According to PBEsol, nickel (Ni) has a net moment of 0.63 μB per atom. In experiments on it, the saturation moment per atom is 0.6 μB (bulk).
According to r²SCAN+U, Mn5V4O12 (C2/c) has an energy of a vacancy of O in a face of 4.01 eV.
According to r2SCAN, the (10-10) surface of Mn4FeGe3 (P-31m) has a surface energy of 1.37 J/m².
According to RPBE, C4Hf5O (C2/m) has an adsorption energy of H by RPBE of -0.016 eV.